First-principles data

Crystal & Case & Theory & Remark & E$_{ads}$ before reaction (negative = bound) [eV] & Reaction energy with reactants and products at infinite separation [eV] & ΔE (separated reactants → adsorbed products, before desorption) [eV] & Energy cost of releasing the product molecule from the surface into the gas phase [eV] \\
\hline
H-Si(110) surface & reaction GeH3SiH3(g) + H* → SiH3* + GeH4(g) (exchange with a surface group; the molecule's Si atom gives one of its own H atoms to the leaving group, and takes the surface's) at a surface Si atom, 1.25 nm² surface cell & HSE06-D3(BJ)//r2SCAN+rVV10 & not checked against measurements & -0.35 & -0.18 & -0.40 & 0.22 \\